Crystal & Symmetry & Method & Result \\
\hline
Pd5InAl4 & P4/mmm & r2SCAN & states at the Fermi level 0.29 per eV per atom \\
tetragonal Ag$_3$Ba$_2$In$_4$Pd & P-4m2 & r2SCAN & colour CIELAB (L*) 86; colour CIELAB (a*) -3; colour CIELAB (b*) 14; colour CIELAB (C*) 14 \\